Calculated properties

Al diffusion along the coincidence interface of Cu(111) with N-terminated wurtzite AlN(000-1), commensurate 13:9 interface supercell, rotated 13.9°, AlN strained -2.2%/-2.2%; DFT (r2SCAN) (remark: this method missed its lab check; an idealized interface; the cell's two interfaces act on each other across the thin layer); Q along [-101] (formation + migration) 1.04 eV; Q along [1-21] (formation + migration) 1.04 eV
Ta diffusion along the coincidence interface of Mo(001) with TiN(001), commensurate 8:9 interface supercell, rotated 45°, TiN strained -0.7%/-0.7%; DFT (PBEsol) (remark: the same calculation in r2SCAN missed its lab check; an idealized interface); Q along [010] (formation + migration) 2.82 eV; Q along [-100] (formation + migration) 2.82 eV
lattice diffusion of Ag in Ir; DFT (PBEsol) (remark: the same calculation in r2SCAN missed its lab check); activation enthalpy of diffusion, including any defect formation enthalpy 4.41 eV
lattice diffusion of Br in Rh; RPBE (remark: the same calculation in r2SCAN missed its lab check); activation enthalpy of diffusion, including any defect formation enthalpy 2.72 eV
Al grain-boundary diffusion in the (11-21)[1-100] symmetric tilt GB of HCP Ru; DFT (PBEsol) (remark: the same calculation in r2SCAN missed its lab check); Q along [1-100] (formation + migration) 3.40 eV; Q along [11-2-6] (formation + migration) 3.40 eV; activation energy in the easiest direction minus the bulk value -1.64 eV; Ea,gb(min) − Ea,bulk + ΔE_seg -2.24 eV
Al diffusion along the coincidence interface of Cu(111) with two sheets of 2H-MoS2, commensurate 19:12 interface supercell, rotated 6.6°, MoS2 strained -0.2%/-0.2%; rev-vdW-DF2 (remark: the same calculation in r2SCAN missed its lab check; an idealized interface); Q along [-101] (formation + migration) 1.44 eV; Q along [1-21] (formation + migration) 1.44 eV; activation energy in the easiest direction minus the bulk value -0.33 eV; Ea,gb(min) − Ea,bulk + ΔE_seg -0.25 eV
Ta diffusion within the Σ5 symmetric tilt grain boundary with (210) boundary plane and [001] tilt axis in fcc Cu; DFT (PBEsol) (remark: the same calculation in r2SCAN missed its lab check); Q along [1-20] (formation + migration) 1.79 eV
N diffusion along the coincidence interface of Ru(0001) with N-terminated wurtzite AlN(000-1), commensurate 4:3 interface supercell, rotated 30°, AlN strained 0.5%/0.5%; DFT (PBEsol) (remark: the same calculation in r2SCAN missed its lab check; an idealized interface); Q along [2-1-10] (formation + migration) 1.35 eV; Q along [01-10] (formation + migration) 1.35 eV; activation energy in the easiest direction minus the bulk value 0.28 eV; Ea,gb(min) − Ea,bulk + ΔE_seg -0.32 eV
O diffusion along the coincidence interface of Rh(111) with TiN(001), commensurate 16:11 interface supercell, rotated 4.3°, TiN strained 2.4%/-0.8%; DFT (PBEsol) (remark: the same calculation in r2SCAN missed its lab check; an idealized interface); Q along [-101] (formation + migration) 1.55 eV; Q along [1-21] (formation + migration) 1.55 eV; activation energy in the easiest direction minus the bulk value 0.07 eV; Ea,gb(min) − Ea,bulk + ΔE_seg -2.02 eV
N diffusion along the coincidence interface of Ir(111) with N-terminated WC-type TaN(0001), matched at 16:13 surface cells, rotated by 13.9°, TaN strained by 2.7% and 2.7%; DFT (r2SCAN) (remark: this method missed its lab check; an idealized interface; some host atoms leave their sites in the lowest form); Q along [-101] (formation + migration) 1.18 eV; Q along [1-21] (formation + migration) 1.18 eV; activation energy in the easiest direction minus the bulk value -1.08 eV; Ea,gb(min) − Ea,bulk + ΔE_seg -2.60 eV
lattice diffusion of N in Mo; DFT (PBEsol) (remark: the same calculation in r2SCAN missed its lab check); activation enthalpy of diffusion, including any defect formation enthalpy 0.79 eV
Cu diffusion along the coincidence interface of Ru(0001) with TiN(001), commensurate 16:11 interface supercell, rotated 4.3°, TiN strained 3.1%/-0.2%; DFT (r2SCAN) (remark: this method missed its lab check; an idealized interface); Q along [2-1-10] (formation + migration) 3.31 eV; Q along [01-10] (formation + migration) 3.31 eV; activation energy in the easiest direction minus the bulk value -1.44 eV; Ea,gb(min) − Ea,bulk + ΔE_seg -2.75 eV
Si diffusion along the Σ5 (001) twist grain boundary in fcc Al; DFT (PBEsol) (remark: the same calculation in r2SCAN missed its lab check); Q along [310] (formation + migration) 0.93 eV; Q along [-130] (formation + migration) 0.81 eV; activation energy in the easiest direction minus the bulk value -0.47 eV; Ea,gb(min) − Ea,bulk + ΔE_seg -0.66 eV
P interface diffusion at the Cu(111) ∥ TaN(0001) CSL interface (WC-type TaN, Ta termination), commensurate 4:3 interface supercell, rotated 30°, TaN strained -0.6%/-0.6%; RPBE (remark: the same calculation in r2SCAN missed its lab check; an idealized interface); Q along [-101] (formation + migration) 0.69 eV; Q along [1-21] (formation + migration) 0.69 eV
O diffusion along the coincidence interface of W(110) with N-terminated TiN(111), matched at 14:13 surface cells, rotated by 0.8°, TiN strained by 0.8% and -2.2%; DFT (PBEsol) (remark: the same calculation in r2SCAN missed its lab check; an idealized interface); Q along [-111] (formation + migration) 1.87 eV; Q along [1-12] (formation + migration) 1.87 eV; activation energy in the easiest direction minus the bulk value 1.66 eV; Ea,gb(min) − Ea,bulk + ΔE_seg -0.66 eV
C diffusion along the coincidence interface of Cu(111) with O-terminated α-quartz SiO2(0001), matched at 4:1 surface cells, rotated by 0°, SiO2 strained by 2.8% and 2.8%; DFT (r2SCAN) (remark: this method missed its lab check; an idealized interface); Q along [-101] (formation + migration) 0.65 eV; Q along [1-21] (formation + migration) 0.65 eV; activation energy in the easiest direction minus the bulk value -0.51 eV; Ea,gb(min) − Ea,bulk + ΔE_seg -1.15 eV
B transport along the symmetric Σ13 (510)[001] tilt grain boundary in bcc W; RPBE (remark: the same calculation in r2SCAN missed its lab check); Q along [001] (formation + migration) 2.90 eV; Q along [1-50] (formation + migration) 4.11 eV; activation energy in the easiest direction minus the bulk value 1.33 eV; Ea,gb(min) − Ea,bulk + ΔE_seg -3.04 eV